Formula & Symmetry & Functional & Result \\
\hline
orthorhombic ZnBeSe2 & Pmc21 & the study of doping limits (r²SCAN, against HSE06's band edges) & E_pin(p-type) − E_VBM -0.76 eV; n-type dopability limit below the conduction-band minimum (CBM) 0.93 eV \\
triclinic TlGa5(OH)6F12 & P-1 & DFT (r2SCAN) & compression modulus 52 GPa \\